Computed values

We ran r2SCAN+rVV10 on monoclinic Fe2ScSbS5 (space group P21/m) and found that its enthalpy of formation is -0.75 eV atom⁻¹.